Relaxed structures from a DFT study of these cases:
- a 2-atom Zn cluster on monolayer 1T-PtSe2
- a single Zn adatom on monolayer 1T-PtSe2
- a 3-atom Zn cluster on monolayer 1T-PtSe2
- a 4-atom Zn cluster on monolayer 1T-PtSe2
- a 5-atom Zn cluster on monolayer 1T-PtSe2
- a 6-atom Zn cluster on monolayer 1T-PtSe2

They can include metastable forms and reference structures, such as a clean host or a free molecule. Learned potentials proposed many of the starting structures, and made any amorphous part.

A slab (Pt16Se32Zn4), relaxed in rev-vdW-DF2:
52
Lattice="14.8747 0 0 7.4374 12.8819 0 0 0 21.3984" pbc="T T F"
Se 3.718 2.144 2.043
Se 7.439 2.148 2.037
Se 14.874 2.147 2.045
Se 11.159 2.176 2.01
Se 12.996 5.347 1.993
Se 5.558 5.373 2.048
Se 9.317 5.36 1.984
Se 16.752 5.37 2.049
Se 7.437 8.586 2.029
Se 11.156 8.592 2.015
Se 14.875 8.583 2.033
Se 18.592 8.579 2.034
Se 9.309 11.797 2.027
Se 12.999 11.791 2.026
Se 16.724 11.812 2.02
Se 20.461 11.812 2.022
Pt 11.155 0.019 3.335
Pt 9.304 3.235 3.349
Pt 7.444 6.438 3.339
Pt 11.156 6.435 3.331
Pt 14.864 6.432 3.34
Pt 1.86 3.219 3.372
Pt 5.578 3.22 3.368
Pt 13.01 3.231 3.36
Pt 18.593 6.445 3.394
Pt 5.585 9.663 3.353
Pt 9.302 9.653 3.355
Pt 13.01 9.65 3.356
Pt 16.73 9.665 3.356
Pt 7.443 12.876 3.359
Pt 11.155 12.875 3.364
Pt 14.868 12.878 3.353
Se 18.6 10.745 4.641
Se 1.857 1.066 4.691
Se 5.582 1.067 4.686
Se 9.303 1.091 4.696
Se 13.006 1.082 4.702
Se 3.719 4.288 4.705
Se 7.445 4.303 4.678
Se 11.155 4.313 4.676
Se 14.869 4.3 4.686
Se 5.576 7.53 4.72
Se 9.301 7.502 4.668
Se 13.01 7.499 4.672
Se 16.734 7.529 4.72
Se 7.438 10.727 4.694
Se 11.156 10.725 4.687
Se 14.877 10.729 4.697
Zn 18.558 8.688 6.632
Zn 11.113 0.274 6.838
Zn 17.013 10.864 7.321
Zn 19.883 10.863 7.493

A slab (Pt16Se32Zn4), relaxed in PBEsol:
52
Lattice="14.8016 0 0 7.4008 12.8186 0 0 0 21.2933" pbc="T T F"
Se 7.483 2.09 1.951
Se 11.091 2.128 1.991
Se 14.827 2.135 2.04
Se 3.681 2.203 2.026
Se 5.491 5.328 2.026
Se 18.515 8.524 2.034
Se 20.364 11.745 2.021
Se 16.654 11.767 1.988
Se 16.649 5.339 2.058
Se 9.262 5.372 2.064
Se 12.942 5.362 2.07
Se 11.111 8.537 2.099
Se 14.781 8.541 2.067
Se 7.425 8.556 2.056
Se 9.257 11.727 2.061
Se 12.926 11.731 2.065
Pt 3.696 0.029 3.327
Pt 7.406 0.001 3.304
Pt 11.099 0.001 3.296
Pt 5.581 3.188 3.278
Pt 9.253 3.2 3.306
Pt 12.946 3.194 3.313
Pt 7.378 6.401 3.324
Pt 5.554 9.614 3.33
Pt 16.659 9.625 3.309
Pt 7.402 12.815 3.334
Pt 16.637 3.207 3.367
Pt 11.104 6.4 3.4
Pt 14.805 6.406 3.373
Pt 18.492 6.419 3.361
Pt 9.253 9.611 3.382
Pt 12.961 9.615 3.393
Se 1.848 1.069 4.638
Se 5.569 1.085 4.595
Se 9.253 1.067 4.591
Se 12.939 1.066 4.605
Se 11.098 4.234 4.637
Se 7.397 4.251 4.594
Se 5.549 7.478 4.631
Se 7.386 10.689 4.642
Se 14.832 10.704 4.631
Se 18.498 10.693 4.602
Se 3.657 4.301 4.705
Se 14.771 4.264 4.673
Se 9.249 7.482 4.704
Se 12.979 7.462 4.694
Se 16.649 7.502 4.668
Se 11.098 10.671 4.709
Zn 16.745 5.303 6.334
Zn 10.887 8.665 6.433
Zn 14.837 6.22 7.527
Zn 12.7 7.445 7.526

A slab (Pt16Se32Zn4), relaxed in rev-vdW-DF2:
52
Lattice="14.8747 0 0 7.4374 12.8819 0 0 0 21.3984" pbc="T T F"
Se 7.521 2.099 1.935
Se 11.151 2.136 1.985
Se 14.898 2.142 2.028
Se 3.7 2.213 2.006
Se 5.518 5.356 2.007
Se 9.305 5.394 2.043
Se 13.008 5.383 2.047
Se 16.727 5.37 2.044
Se 7.458 8.601 2.045
Se 14.86 8.586 2.047
Se 18.608 8.569 2.026
Se 9.298 11.786 2.05
Se 12.992 11.792 2.046
Se 16.741 11.821 1.983
Se 20.463 11.802 2.019
Se 11.161 8.584 2.073
Pt 3.714 0.029 3.342
Pt 7.442 0.001 3.322
Pt 11.155 0.001 3.325
Pt 5.606 3.206 3.293
Pt 9.299 3.216 3.323
Pt 13.012 3.211 3.335
Pt 7.415 6.433 3.339
Pt 16.741 9.67 3.334
Pt 16.72 3.223 3.379
Pt 11.158 6.433 3.402
Pt 14.874 6.44 3.384
Pt 18.583 6.45 3.376
Pt 5.581 9.661 3.357
Pt 9.299 9.659 3.398
Pt 13.024 9.662 3.4
Pt 7.439 12.879 3.359
Se 5.595 1.091 4.641
Se 9.296 1.074 4.643
Se 7.433 4.272 4.641
Se 1.86 1.077 4.688
Se 13.005 1.073 4.664
Se 3.682 4.316 4.74
Se 11.152 4.262 4.684
Se 14.848 4.287 4.716
Se 5.576 7.511 4.684
Se 9.295 7.512 4.74
Se 13.038 7.5 4.721
Se 16.729 7.535 4.715
Se 7.426 10.74 4.699
Se 11.157 10.729 4.746
Se 18.589 10.743 4.663
Se 14.899 10.754 4.681
Zn 16.86 5.31 6.496
Zn 10.884 8.745 6.609
Zn 12.739 7.479 7.71
Zn 14.939 6.225 7.779

A slab (Pt16Se32Zn5), relaxed in r2SCAN+rVV10:
53
Lattice="14.7368 0 0 7.3684 12.7624 0 0 0 21.2" pbc="T T F"
Se 3.671 2.264 1.898
Se 5.504 5.33 1.916
Se 16.592 5.296 1.948
Se 7.379 2.103 1.99
Se 11.053 2.137 1.992
Se 14.742 2.118 1.989
Se 9.249 5.321 2.001
Se 12.879 5.339 2.049
Se 7.4 8.548 1.953
Se 18.428 8.499 1.951
Se 9.245 11.661 2.029
Se 16.561 11.705 2.009
Se 20.284 11.688 1.963
Se 11.066 8.489 2.078
Se 14.709 8.556 2.059
Se 12.874 11.67 2.064
Pt 7.347 6.391 3.248
Pt 3.676 0.043 3.285
Pt 7.361 0.003 3.348
Pt 5.509 3.213 3.269
Pt 9.219 3.191 3.323
Pt 12.905 3.183 3.328
Pt 16.575 3.194 3.303
Pt 14.753 6.39 3.321
Pt 18.417 6.379 3.273
Pt 5.532 9.566 3.284
Pt 16.608 9.578 3.331
Pt 7.382 12.751 3.31
Pt 18.444 12.756 3.295
Pt 11.041 6.369 3.405
Pt 9.202 9.553 3.373
Pt 12.877 9.566 3.43
Se 12.91 1.048 4.628
Se 1.853 1.074 4.62
Se 5.485 1.107 4.631
Se 9.245 1.068 4.643
Se 3.678 4.273 4.612
Se 7.353 4.265 4.622
Se 14.748 4.252 4.643
Se 5.524 7.437 4.591
Se 16.604 7.434 4.628
Se 7.349 10.632 4.643
Se 18.461 10.63 4.628
Se 11.054 4.225 4.702
Se 9.118 7.399 4.672
Se 14.74 10.657 4.744
Se 12.894 7.435 4.761
Se 11.023 10.512 4.847
Zn 11.11 8.486 6.418
Zn 14.381 12.593 6.529
Zn 8.984 4.258 6.919
Zn 8.057 2.005 6.973
Zn 10.005 6.464 7.19

A slab (Pt16Se32Zn5), relaxed in r2SCAN+rVV10:
53
Lattice="14.7368 0 0 7.3684 12.7624 0 0 0 21.2" pbc="T T F"
Se 11.117 2.068 1.944
Se 3.675 2.136 1.977
Se 7.33 2.107 1.968
Se 14.744 2.108 1.951
Se 5.528 5.331 2.021
Se 9.204 5.337 1.975
Se 12.884 5.323 2.004
Se 16.594 5.333 2.032
Se 7.365 8.499 2.04
Se 11.05 8.531 1.991
Se 14.742 8.506 2.017
Se 18.422 8.492 2.041
Se 9.196 11.737 1.951
Se 12.887 11.691 1.981
Se 16.585 11.697 2.03
Se 20.237 11.761 1.974
Pt 9.24 3.181 3.236
Pt 3.672 0.002 3.297
Pt 14.728 0.014 3.305
Pt 1.842 3.184 3.317
Pt 5.509 3.177 3.317
Pt 12.906 3.168 3.299
Pt 11.044 6.401 3.314
Pt 14.732 6.378 3.345
Pt 9.215 9.607 3.306
Pt 12.895 9.579 3.326
Pt 20.266 9.59 3.327
Pt 14.716 12.76 3.321
Pt 3.687 6.384 3.377
Pt 7.375 6.357 3.357
Pt 16.579 9.571 3.354
Pt 18.434 12.757 3.356
Se 1.839 1.062 4.627
Se 5.5 1.056 4.638
Se 7.39 4.185 4.605
Se 11.049 4.237 4.644
Se 14.726 4.235 4.649
Se 7.369 10.659 4.63
Se 11.049 10.655 4.636
Se 9.218 1.099 4.655
Se 12.914 1.066 4.657
Se 3.717 4.267 4.726
Se 5.54 7.394 4.744
Se 9.212 7.445 4.692
Se 12.878 7.449 4.653
Se 16.568 7.444 4.682
Se 14.729 10.646 4.662
Se 18.43 10.633 4.677
Zn 5.582 5.245 6.35
Zn 9.557 2.965 6.663
Zn 9.608 5.8 6.677
Zn 7.615 4.437 7.46
Zn 11.497 4.402 7.655

A slab (Pt16Se32Zn5), relaxed in r2SCAN+rVV10:
53
Lattice="14.7368 0 0 7.3684 12.7624 0 0 0 21.2" pbc="T T F"
Se 3.679 2.118 2.023
Se 7.37 2.13 1.983
Se 11.078 2.146 1.986
Se 14.714 2.141 2.037
Se 9.221 5.333 1.994
Se 12.892 5.303 2.045
Se 16.57 5.317 2.032
Se 5.515 5.36 1.978
Se 7.375 8.504 1.973
Se 14.729 8.513 2.034
Se 18.447 8.477 1.98
Se 11.066 8.573 1.96
Se 9.263 11.684 1.961
Se 12.833 11.667 1.969
Se 16.565 11.688 1.976
Se 20.289 11.69 1.97
Pt 5.534 3.212 3.308
Pt 9.21 3.203 3.302
Pt 3.684 6.381 3.342
Pt 7.37 6.393 3.311
Pt 11.046 6.415 3.314
Pt 5.543 9.564 3.302
Pt 9.215 9.575 3.308
Pt 12.871 9.58 3.349
Pt 16.596 9.569 3.319
Pt 7.388 12.74 3.305
Pt 11.042 12.743 3.346
Pt 14.716 12.748 3.283
Pt 18.433 12.75 3.268
Pt 1.841 3.188 3.354
Pt 12.894 3.191 3.383
Pt 14.732 6.386 3.362
Se 9.237 1.062 4.595
Se 7.375 4.265 4.634
Se 5.537 7.451 4.648
Se 9.207 7.461 4.637
Se 7.379 10.622 4.632
Se 18.446 10.642 4.631
Se 1.83 1.047 4.662
Se 5.519 1.044 4.678
Se 12.87 1.028 4.681
Se 11.027 4.227 4.715
Se 3.697 4.255 4.66
Se 14.742 4.256 4.694
Se 12.875 7.454 4.67
Se 16.59 7.454 4.669
Se 11.03 10.627 4.673
Se 14.706 10.644 4.695
Zn 14.376 12.578 6.451
Zn 11.239 0.271 6.684
Zn 10.405 2.846 6.773
Zn 8.89 1.02 7.417
Zn 12.542 2.179 7.983

A slab (Pt16Se32Zn5), relaxed in r2SCAN+rVV10:
53
Lattice="14.7368 0 0 7.3684 12.7624 0 0 0 21.2" pbc="T T F"
Se 5.513 5.339 1.948
Se 7.37 8.479 1.888
Se 3.694 2.142 2.016
Se 7.368 2.119 2.026
Se 11.043 2.144 2.016
Se 14.736 2.134 2.019
Se 9.225 5.338 1.952
Se 12.874 5.328 2.014
Se 16.598 5.328 2.011
Se 11.022 8.484 1.963
Se 14.734 8.507 1.999
Se 18.455 8.483 1.955
Se 9.229 11.704 2.019
Se 12.878 11.713 2.01
Se 16.594 11.716 2.005
Se 20.246 11.704 2.018
Pt 5.532 3.216 3.319
Pt 9.204 3.216 3.321
Pt 12.89 3.202 3.34
Pt 16.583 3.201 3.338
Pt 3.716 6.381 3.322
Pt 7.368 6.389 3.27
Pt 11.021 6.381 3.327
Pt 14.737 6.385 3.325
Pt 5.545 9.543 3.289
Pt 9.191 9.543 3.291
Pt 12.848 9.559 3.302
Pt 16.627 9.559 3.292
Pt 7.368 12.76 3.337
Pt 14.737 12.754 3.338
Pt 3.685 0.018 3.357
Pt 11.051 0.019 3.354
Se 7.367 4.285 4.636
Se 5.563 7.435 4.625
Se 9.172 7.436 4.628
Se 7.368 10.607 4.628
Se 14.741 10.598 4.582
Se 5.542 1.04 4.731
Se 9.195 1.041 4.727
Se 1.839 1.072 4.662
Se 12.897 1.07 4.662
Se 3.699 4.264 4.657
Se 11.038 4.263 4.661
Se 14.738 4.273 4.655
Se 12.857 7.451 4.694
Se 16.619 7.457 4.685
Se 10.997 10.61 4.711
Se 18.471 10.608 4.703
Zn 12.595 9.516 6.425
Zn 16.887 9.523 6.439
Zn 13.423 12.072 6.61
Zn 16.033 12.089 6.629
Zn 14.737 10.078 7.56

A slab (Pt16Se32Zn5), relaxed in r2SCAN+rVV10:
53
Lattice="14.7368 0 0 7.3684 12.7624 0 0 0 21.2" pbc="T T F"
Se 7.351 8.492 1.911
Se 18.463 8.532 1.855
Se 20.24 11.692 1.911
Se 3.689 2.123 2.046
Se 7.365 2.125 2.041
Se 11.045 2.118 2.015
Se 14.751 2.14 2.015
Se 5.522 5.319 1.976
Se 9.199 5.316 2.015
Se 12.883 5.311 2.01
Se 16.567 5.293 2.004
Se 11.071 8.514 2.015
Se 14.71 8.51 2.003
Se 9.242 11.717 2.016
Se 12.894 11.705 2.046
Se 16.578 11.694 1.975
Pt 5.526 9.572 3.24
Pt 12.891 3.182 3.336
Pt 7.349 6.411 3.302
Pt 11.044 6.382 3.336
Pt 14.732 6.379 3.326
Pt 18.418 6.404 3.267
Pt 9.199 9.57 3.291
Pt 16.598 9.558 3.267
Pt 18.437 12.731 3.302
Pt 7.362 12.753 3.291
Pt 5.523 3.223 3.359
Pt 9.212 3.192 3.351
Pt 16.572 3.194 3.365
Pt 12.894 9.564 3.365
Pt 14.763 12.743 3.358
Pt 11.047 12.759 3.384
Se 12.901 1.033 4.633
Se 5.503 7.481 4.592
Se 9.187 7.465 4.633
Se 16.6 7.457 4.604
Se 7.349 10.624 4.599
Se 18.441 10.597 4.592
Se 9.249 1.037 4.704
Se 1.85 1.08 4.739
Se 5.531 1.066 4.658
Se 3.668 4.271 4.726
Se 7.365 4.301 4.704
Se 11.049 4.252 4.66
Se 14.725 4.258 4.664
Se 12.893 7.433 4.664
Se 11.071 10.634 4.739
Se 14.744 10.613 4.726
Zn 3.665 2.189 6.369
Zn 12.938 11.65 6.369
Zn 7.636 0.706 6.774
Zn 6.272 3.07 6.775
Zn 5.284 0.923 7.801

A slab (Pt16Se32Zn5), relaxed in r2SCAN+rVV10:
53
Lattice="14.7368 0 0 7.3684 12.7624 0 0 0 21.2" pbc="T T F"
Se 7.379 2.143 1.941
Se 5.587 5.27 1.889
Se 3.662 2.118 1.992
Se 11.062 2.119 1.985
Se 14.733 2.103 2.012
Se 9.204 5.312 1.959
Se 12.894 5.317 1.999
Se 16.579 5.365 1.958
Se 7.376 8.528 2.033
Se 11.053 8.534 2.045
Se 14.727 8.512 2.01
Se 18.364 8.485 1.975
Se 9.214 11.683 2.049
Se 12.881 11.685 2.02
Se 16.598 11.681 1.991
Se 20.284 11.704 2.02
Pt 7.377 0.013 3.293
Pt 11.055 -0.001 3.325
Pt 5.53 3.194 3.273
Pt 9.209 3.192 3.29
Pt 12.894 3.187 3.323
Pt 16.576 3.214 3.299
Pt 3.716 6.359 3.258
Pt 7.349 6.366 3.286
Pt 11.051 6.375 3.326
Pt 14.72 6.378 3.325
Pt 16.57 9.581 3.338
Pt 20.237 9.557 3.315
Pt 0 0 3.366
Pt 3.694 0.009 3.356
Pt 9.221 9.576 3.393
Pt 12.906 9.573 3.374
Se 5.548 1.089 4.633
Se 9.203 1.073 4.625
Se 7.36 4.246 4.605
Se 11.041 4.247 4.637
Se 3.701 4.262 4.6
Se 14.741 4.257 4.64
Se 5.512 7.415 4.612
Se 18.416 10.63 4.65
Se 1.845 1.054 4.713
Se 12.883 1.072 4.662
Se 9.2 7.419 4.678
Se 12.89 7.431 4.711
Se 16.515 7.469 4.718
Se 7.378 10.65 4.737
Se 11.104 10.656 4.711
Se 14.748 10.671 4.682
Zn 14.81 8.48 6.385
Zn 9.01 11.77 6.456
Zn 10.738 8.453 6.684
Zn 13.093 9.736 7.574
Zn 10.949 10.859 7.577

A slab (Pt16Se32Zn5), relaxed in PBEsol:
53
Lattice="14.8016 0 0 7.4008 12.8186 0 0 0 21.2933" pbc="T T F"
Se 7.398 8.511 1.931
Se 5.533 5.359 2.006
Se 9.267 5.359 2.001
Se 11.07 8.515 1.999
Se 18.53 8.516 2.014
Se 9.268 11.756 2.048
Se 12.938 11.763 2.039
Se 16.669 11.759 2.05
Se 7.401 2.134 2.066
Se 3.71 2.16 2.057
Se 11.092 2.154 2.061
Se 14.801 2.15 2.061
Se 12.937 5.356 2.07
Se 16.669 5.357 2.073
Se 14.807 8.537 2.052
Se 20.331 11.755 2.056
Pt 0 -0.001 3.339
Pt 5.558 3.228 3.34
Pt 9.245 3.229 3.337
Pt 7.401 6.416 3.285
Pt 11.072 6.411 3.347
Pt 5.57 9.586 3.301
Pt 9.231 9.586 3.292
Pt 12.907 9.601 3.307
Pt 16.696 9.6 3.323
Pt 14.802 12.811 3.345
Pt 3.702 0.017 3.357
Pt 11.099 0.016 3.368
Pt 12.948 3.215 3.358
Pt 16.655 3.215 3.358
Pt 3.731 6.41 3.356
Pt 14.802 6.414 3.361
Se 1.847 1.07 4.637
Se 12.957 1.072 4.642
Se 7.402 4.303 4.627
Se 11.086 4.28 4.649
Se 5.594 7.472 4.617
Se 9.211 7.474 4.61
Se 14.796 10.649 4.574
Se 7.403 10.658 4.602
Se 5.564 1.045 4.693
Se 9.233 1.048 4.7
Se 3.715 4.277 4.652
Se 14.801 4.284 4.651
Se 12.912 7.493 4.679
Se 16.689 7.487 4.691
Se 11.051 10.661 4.665
Se 18.557 10.662 4.683
Zn 12.67 9.581 6.393
Zn 16.916 9.583 6.386
Zn 13.486 12.13 6.6
Zn 16.11 12.125 6.59
Zn 14.794 10.146 7.584

A slab (Pt16Se32Zn5), relaxed in rev-vdW-DF2:
53
Lattice="14.8747 0 0 7.4374 12.8819 0 0 0 21.3984" pbc="T T F"
Se 14.875 2.145 2.032
Se 3.733 2.164 2.033
Se 7.437 2.157 2.038
Se 11.142 2.165 2.031
Se 5.581 5.372 1.991
Se 9.293 5.372 1.992
Se 13.004 5.37 2.03
Se 16.744 5.369 2.03
Se 7.437 8.585 1.985
Se 11.162 8.588 2.034
Se 14.875 8.591 2.04
Se 18.588 8.587 2.033
Se 9.298 11.796 2.03
Se 13.011 11.808 2.04
Se 16.737 11.808 2.039
Se 20.452 11.796 2.029
Pt 7.437 6.443 3.325
Pt 5.59 9.642 3.345
Pt 9.284 9.642 3.346
Pt 3.709 0.002 3.355
Pt 7.438 0.005 3.369
Pt 11.165 0.002 3.353
Pt 1.862 3.222 3.358
Pt 5.583 3.25 3.354
Pt 9.292 3.249 3.354
Pt 13.013 3.222 3.358
Pt 3.729 6.439 3.351
Pt 11.145 6.439 3.351
Pt 14.875 6.436 3.354
Pt 13.013 9.655 3.374
Pt 16.737 9.655 3.373
Pt 7.437 12.875 3.355
Se 1.859 1.071 4.678
Se 5.569 1.078 4.706
Se 9.307 1.077 4.705
Se 13.015 1.071 4.677
Se 3.721 4.304 4.684
Se 7.437 4.322 4.683
Se 11.154 4.304 4.684
Se 14.875 4.298 4.679
Se 5.593 7.502 4.675
Se 9.281 7.502 4.675
Se 13.018 7.507 4.713
Se 16.733 7.507 4.713
Se 7.437 10.721 4.676
Se 11.139 10.717 4.709
Se 14.875 10.737 4.677
Se 18.61 10.717 4.707
Zn 14.858 8.741 6.924
Zn 12.649 10.117 7.029
Zn 17.102 10.066 7.027
Zn 13.622 12.536 7.013
Zn 16.171 12.501 7.006

A slab (Pt16Se32Zn5), relaxed in PBEsol:
53
Lattice="14.8016 0 0 7.4008 12.8186 0 0 0 21.2933" pbc="T T F"
Se 18.545 8.571 1.904
Se 5.554 5.336 2.03
Se 12.938 5.333 2.047
Se 16.644 5.316 2.039
Se 7.384 8.529 1.965
Se 14.776 8.552 2.04
Se 20.33 11.745 1.965
Se 9.275 11.764 2.048
Se 16.649 11.755 2.031
Se 3.71 2.136 2.086
Se 7.399 2.135 2.101
Se 11.086 2.127 2.069
Se 14.815 2.149 2.051
Se 9.235 5.332 2.069
Se 11.119 8.55 2.051
Se 12.956 11.759 2.086
Pt 12.949 3.198 3.347
Pt 7.384 6.435 3.328
Pt 11.094 6.41 3.347
Pt 14.798 6.407 3.329
Pt 18.501 6.43 3.279
Pt 5.551 9.614 3.26
Pt 9.241 9.612 3.302
Pt 16.669 9.603 3.279
Pt 18.516 12.791 3.328
Pt 22.195 12.811 3.302
Pt 5.546 3.232 3.388
Pt 9.252 3.205 3.383
Pt 16.647 3.207 3.372
Pt 12.951 9.609 3.373
Pt 11.095 12.815 3.387
Pt 14.823 12.801 3.388
Se 12.962 1.042 4.619
Se 11.105 4.275 4.648
Se 14.793 4.279 4.638
Se 5.525 7.513 4.582
Se 9.234 7.5 4.619
Se 12.953 7.467 4.638
Se 16.672 7.489 4.581
Se 18.52 10.642 4.582
Se 7.386 10.674 4.584
Se 9.285 1.042 4.702
Se 1.854 1.079 4.703
Se 5.542 1.063 4.656
Se 3.682 4.298 4.7
Se 7.396 4.315 4.702
Se 11.112 10.681 4.703
Se 14.814 10.654 4.7
Zn 3.664 2.193 6.362
Zn 12.982 11.691 6.363
Zn 7.611 0.673 6.73
Zn 6.24 3.05 6.73
Zn 5.268 0.905 7.818

A slab (Pt16Se32Zn5), relaxed in rev-vdW-DF2:
53
Lattice="14.8747 0 0 7.4374 12.8819 0 0 0 21.3984" pbc="T T F"
Se 7.425 8.573 1.948
Se 18.631 8.61 1.888
Se 20.434 11.805 1.948
Se 11.151 2.144 2.035
Se 14.891 2.161 2.039
Se 5.582 5.341 2.016
Se 16.722 5.339 2.025
Se 9.291 5.365 2.035
Se 13.007 5.363 2.033
Se 11.176 8.595 2.039
Se 14.844 8.592 2.025
Se 9.333 11.83 2.049
Se 16.714 11.825 2.015
Se 3.727 2.139 2.095
Se 7.425 2.14 2.092
Se 13.013 11.82 2.095
Pt 7.427 6.457 3.33
Pt 18.595 6.456 3.288
Pt 5.577 9.661 3.272
Pt 9.288 9.659 3.322
Pt 16.748 9.655 3.288
Pt 18.602 12.865 3.33
Pt 22.306 12.876 3.322
Pt 3.718 -0.001 3.435
Pt 5.573 3.238 3.421
Pt 9.301 3.223 3.376
Pt 13.014 3.216 3.36
Pt 16.729 3.223 3.398
Pt 11.152 6.442 3.361
Pt 14.872 6.44 3.35
Pt 13.015 9.656 3.398
Pt 14.888 12.869 3.42
Se 5.558 7.542 4.62
Se 16.76 7.53 4.623
Se 7.419 10.724 4.632
Se 18.608 10.704 4.619
Se 13.018 1.049 4.66
Se 5.581 1.075 4.747
Se 9.335 1.061 4.727
Se 3.698 4.339 4.736
Se 7.446 4.334 4.727
Se 11.157 4.294 4.687
Se 14.864 4.302 4.694
Se 9.277 7.529 4.66
Se 13.017 7.501 4.694
Se 14.903 10.695 4.735
Se 1.842 1.076 4.754
Se 11.15 10.719 4.754
Zn 3.634 2.267 6.575
Zn 13.077 11.674 6.575
Zn 7.709 0.647 7.071
Zn 6.274 3.135 7.073
Zn 5.146 0.824 8.125

A slab (Pt16Se32Zn6), relaxed in r2SCAN+rVV10:
54
Lattice="14.7368 0 0 7.3684 12.7624 0 0 0 21.2" pbc="T T F"
Se 11.064 2.101 1.946
Se 20.246 11.722 1.946
Se 7.375 2.118 1.98
Se 14.753 2.136 1.992
Se 5.486 5.294 2.043
Se 9.202 5.316 1.989
Se 12.902 5.316 1.996
Se 7.363 8.502 1.989
Se 11.057 8.511 1.998
Se 14.74 8.516 2.007
Se 18.417 8.518 1.981
Se 9.212 11.707 1.996
Se 12.903 11.697 2.007
Se 16.58 11.7 1.956
Se 3.689 2.169 2.05
Se 16.618 5.301 2.05
Pt 7.381 0.007 3.314
Pt 14.72 0.001 3.299
Pt 9.225 3.175 3.293
Pt 12.887 3.175 3.299
Pt 7.378 6.386 3.33
Pt 11.053 6.377 3.312
Pt 14.718 6.386 3.339
Pt 9.207 9.574 3.312
Pt 12.898 9.573 3.329
Pt 16.591 9.578 3.314
Pt 20.257 9.593 3.294
Pt 11.047 12.744 3.339
Pt 18.414 12.759 3.295
Pt 5.555 3.168 3.376
Pt 16.569 3.184 3.385
Pt 18.416 6.417 3.377
Se 9.224 1.06 4.626
Se 12.881 1.056 4.621
Se 11.053 4.237 4.622
Se 9.224 7.452 4.636
Se 7.354 10.644 4.622
Se 14.75 10.643 4.646
Se 18.425 10.648 4.626
Se 1.833 1.032 4.679
Se 5.521 1.019 4.683
Se 3.687 4.256 4.731
Se 7.403 4.268 4.666
Se 14.705 4.263 4.679
Se 5.556 7.468 4.666
Se 12.872 7.454 4.654
Se 16.538 7.462 4.684
Se 11.049 10.612 4.654
Zn 2.466 2.157 6.944
Zn 4.905 2.165 6.942
Zn 15.989 4.246 6.938
Zn 6.124 4.253 6.943
Zn 17.225 6.349 6.944
Zn 4.905 6.371 6.938

A slab (Pt16Se32Zn6), relaxed in r2SCAN+rVV10:
54
Lattice="14.7368 0 0 7.3684 12.7624 0 0 0 21.2" pbc="T T F"
Se 14.685 8.502 1.918
Se 18.448 8.516 1.921
Se 3.685 2.127 2.036
Se 7.365 2.14 1.998
Se 11.078 2.126 2.026
Se 5.544 5.291 1.991
Se 9.225 5.305 1.991
Se 16.574 5.295 1.974
Se 12.86 5.373 1.951
Se 11.092 8.445 1.982
Se 7.399 8.492 2.006
Se 9.19 11.708 2.047
Se 12.888 11.717 2.018
Se 20.27 11.719 2.022
Se 16.576 11.79 1.963
Se 14.738 2.102 2.054
Pt 16.568 9.578 3.205
Pt 7.368 0.036 3.336
Pt 9.218 3.192 3.332
Pt 12.899 3.212 3.328
Pt 3.692 6.387 3.276
Pt 7.389 6.356 3.32
Pt 11.04 6.354 3.339
Pt 14.725 6.383 3.272
Pt 5.526 9.57 3.3
Pt 9.23 9.554 3.328
Pt 12.889 9.568 3.31
Pt 3.681 0.002 3.361
Pt 11.039 0.006 3.351
Pt 5.532 3.189 3.351
Pt 16.577 3.196 3.357
Pt 7.365 12.758 3.396
Se 16.582 7.464 4.543
Se 14.728 4.291 4.649
Se 5.518 7.451 4.636
Se 14.765 10.631 4.624
Se 18.372 10.583 4.591
Se 1.848 1.074 4.697
Se 5.529 1.069 4.68
Se 9.21 1.077 4.674
Se 7.382 4.247 4.667
Se 11.054 4.242 4.663
Se 3.678 4.301 4.673
Se 9.215 7.426 4.658
Se 12.922 7.443 4.662
Se 7.317 10.634 4.729
Se 11.06 10.615 4.654
Se 12.885 0.998 4.77
Zn 20.22 11.648 6.368
Zn 14.772 7.595 6.751
Zn 18.681 7.984 6.846
Zn 15.985 9.854 6.854
Zn 16.896 6.213 6.96
Zn 18.333 10.415 7.328

A slab (Pt16Se32Zn6), relaxed in r2SCAN+rVV10:
54
Lattice="14.7368 0 0 7.3684 12.7624 0 0 0 21.2" pbc="T T F"
Se 14.757 2.098 1.905
Se 12.883 5.286 1.939
Se 9.2 11.76 1.938
Se 3.68 2.123 1.963
Se 7.361 2.129 2.003
Se 11.057 2.131 1.964
Se 5.536 5.332 2.05
Se 9.192 5.322 2.005
Se 16.577 5.329 1.981
Se 7.356 8.49 2.047
Se 11.049 8.514 1.981
Se 14.767 8.522 2
Se 12.904 11.699 1.981
Se 16.584 11.671 2.02
Se 20.24 11.731 1.981
Se 18.447 8.496 2.054
Pt 3.681 0.006 3.294
Pt 11.052 0.017 3.318
Pt 14.732 0.01 3.299
Pt 5.516 3.172 3.335
Pt 9.198 3.195 3.317
Pt 12.904 3.18 3.261
Pt 16.572 3.188 3.28
Pt 11.054 6.391 3.3
Pt 14.72 6.368 3.285
Pt 9.225 9.594 3.304
Pt 12.901 9.573 3.309
Pt 14.739 12.757 3.326
Pt 3.672 6.349 3.375
Pt 7.377 6.372 3.396
Pt 5.548 9.603 3.363
Pt 16.585 9.563 3.366
Se 5.517 1.046 4.641
Se 1.836 1.072 4.609
Se 9.214 1.075 4.645
Se 12.903 1.086 4.616
Se 14.722 4.234 4.591
Se 12.895 7.433 4.616
Se 11.056 10.649 4.617
Se 3.685 4.213 4.713
Se 7.355 4.22 4.738
Se 11.007 4.286 4.687
Se 5.523 7.444 4.697
Se 16.577 7.434 4.719
Se 9.235 7.462 4.727
Se 7.411 10.649 4.693
Se 14.73 10.634 4.655
Se 18.424 10.627 4.726
Zn 9.279 5.35 6.343
Zn 5.429 5.306 6.396
Zn 7.379 8.628 6.421
Zn 18.305 8.574 6.391
Zn 5.383 7.572 7.704
Zn 7.492 6.274 7.774
